Calculated properties

compound & case & theory & remark & isotropic ⁶⁷Zn hyperfine coupling [MHz] & principal ⁶⁷Zn hyperfine value (smallest in size) [MHz] & principal ⁶⁷Zn hyperfine value (middle in size) [MHz] & principal ⁶⁷Zn hyperfine value (largest in size) [MHz] \\
\hline
a-InGaZnO4 & Zn atom (neighbours O at 1.86, 1.88 and 1.98 Å; nearest metal Zn at 2.89 Å; 2.18 Å from the defect) at an O vacancy (charge +1; the missing O was bonded to 2 In, 1 Ga and 1 Zn; nearest metals Zn at 2.2 Å, In at 2.2 Å, In at 2.4 Å, Ga at 2.8 Å and Zn at 3.2 Å) & r2SCAN & not checked against measurements; a learned potential made the glass; it may ionize in a larger cell; the isotropic part lacks core polarization; this form is never the stable one in HSE06 & 36.4 & 32.2 & 35.0 & 42.1 \\